Simulation summary

Q: What does ωB97M(2)//PBE0-D3(BJ) give for the gas-phase reaction W(OiPr)6 → WH(OiPr)5 + Me2CO (remark: not checked against measurements)?
A: The 298 K reaction enthalpy is 162.7 kJ/mol.

Q: What does PW6B95-D3(BJ)//ωB97X-D3(BJ) give for the bimolecular gas-phase insertion step SiCl2 + RhCl3 → Rh(SiCl3)Cl2 (remark: the same calculation in ωB97M-V missed its lab check on transition metals' reaction enthalpies; a ground state's spin is unsure)?
A: The ΔHr(T = 298 K) is -312.7 kJ/mol.

Q: What does PW6B95-D3(BJ)//ωB97X-D3(BJ) give for the gas-phase protolysis Si(CH3)3(N(CH3)2) + HCl → SiCl(CH3)3 + HN(CH3)2?
A: The ΔHr(T = 298 K) is -59.0 kJ/mol.

Task: estimate the PW6B95-D3(BJ)//ωB97X-D3(BJ) result for the protolytic elimination of HF from SiF4 + HCOOH to form SiF3OCHO in the gas phase.
Answer: ΔHr(T = 298 K) 56.6 kJ/mol

Task: estimate the PBE0-D3(BJ) result for the gas-phase reaction AlHF2 → AlF2 + H (remark: not checked against measurements).
Answer: ΔHr(T = 298 K) 339.2 kJ/mol and reaction entropy at 298 K and 1 bar 115 J/(mol K)

Task: estimate the ωB97M-V//PBE0-D3(BJ) result for the gas-phase reaction Si(tBu)F3 → SiHF3 + Me2C=CH2 (remark: not checked against measurements).
Answer: 298 K reaction enthalpy 120.0 kJ/mol, ΔG_rxn at 298 K and 1 bar 68 kJ/mol, ΔG_rxn at 500 K and 1 bar 32 kJ/mol and ΔG_rxn at 700 K and 1 bar -4 kJ/mol

Task: estimate the PW6B95-D3(BJ)//ωB97X-D3(BJ) result for the gas-phase abstraction Si(CH3)3(N(CH3)2) + CH3 → Si(CH3)3(N(CH2)(CH3)) + CH4.
Answer: ΔHr(T = 298 K) -67.6 kJ/mol

Q: What does r2SCAN-D4//ωB97X-D3(BJ) give for the exchange reaction NbF5(g) + AlI3(g) → NbF4I(g) + AlFI2(g) (remark: not checked against measurements)?
A: The ΔHr(T = 298 K) is 6.4 kJ/mol.

Q: What does r2SCAN-D4//ωB97X-D3(BJ) give for the gas-phase oxidative addition of SiH2Cl2 to Ni(PF3)3 to form Ni(SiH2Cl)Cl(PF3)3 (remark: the same calculation in ωB97M-V missed its lab check on transition metals' reaction enthalpies; a species has a lower, rearranged form)?
A: The ΔHr(T = 298 K) is -14.2 kJ/mol.

Task: estimate the PBE0-D3(BJ) result for the gas-phase reaction Ge(OMe)4 + HF → GeF(OMe)3 + MeOH (remark: not checked against measurements).
Answer: 298 K reaction enthalpy -25.4 kJ/mol and reaction entropy at 298 K and 1 bar 25 J/(mol K)

Q: What does CCSD(T)//ωB97X-D3(BJ) give for the exchange reaction SiBr4(g) + AlH(CH3)2(g) → SiHBr3(g) + Al(CH3)2Br(g) (remark: not checked against measurements)?
A: The ΔHr(T = 298 K) is -93.9 kJ/mol.

Q: What does ωB97M-V//ωB97X-D3(BJ) give for the gas-phase oxidative addition of CH3CH2I to Ni(CO)3 to form Ni(C2H5)I(CO)3 (remark: this method missed its lab check on transition metals' reaction enthalpies; the path may end in a higher isomer of the product)?
A: The ΔHr(T = 298 K) is -7.4 kJ/mol, the reaction free energy ΔG at 100 °C and 1 bar is 54.8 kJ/mol, the reaction free energy ΔG at 200 °C and 1 bar is 72.1 kJ/mol, the reaction free energy ΔG at 300 °C and 1 bar is 89.3 kJ/mol and the reaction free energy ΔG at 400 °C and 1 bar is 106.5 kJ/mol.

Task: estimate the ωB97M(2)//PBE0-D3(BJ) result for the gas-phase reaction ZnF2 + H2S → ZnF(SH) + HF (remark: not checked against measurements).
Answer: 298 K reaction enthalpy -33.1 kJ/mol

Q: What does r2SCAN-D4//PBE0-D3(BJ) give for the gas-phase reaction Al(C2H5)2(CH3O) → Al(C2H5)(CH3O)(CH2) + CH3 (remark: not checked against measurements)?
A: The ΔHr(T = 298 K) is 311.2 kJ/mol.

Task: estimate the ωB97M-V//ωB97X-D3(BJ) result for the gas-phase oxidative addition of CH3CH2I to RhCl(CO) to form Rh(C2H5)ClI(CO) (remark: this method missed its lab check on transition metals' reaction enthalpies).
Answer: ΔHr(T = 298 K) -148.1 kJ/mol, reaction free energy ΔG at 100 °C and 1 bar -83.8 kJ/mol, reaction free energy ΔG at 200 °C and 1 bar -66.5 kJ/mol, reaction free energy ΔG at 300 °C and 1 bar -49.4 kJ/mol and reaction free energy ΔG at 400 °C and 1 bar -32.4 kJ/mol

Q: What does PBE0-D3(BJ) give for the gas-phase reaction Al(CH3CH(CH2)CH3)2(N(CH3)2) → Al(CH3CH(CH2)CH3)2 + N(CH3)2 (remark: not checked against measurements)?
A: The ΔHr(T = 298 K) is 375.5 kJ/mol and the reaction entropy at 298 K and 1 bar is 193 J/(mol K).